First-principles data

SnGeSb2Te5 in Cm, -1% biaxial strain in the (010) plane by GGA-PBEsol -> cell volume per atom 30 Å^3/atom